Formula  System  Method  Remark  Distance from C to the nearest host atom [Å]  CN of C
one additional C atom incorporated in an amorphous WN matrix  strongest binding site per cell, averaged across cells  r2SCAN meta-GGA  a most stable site has a host atom moved to another place, and a lower one may have been missed; a learned potential made the glass  2.03  5.3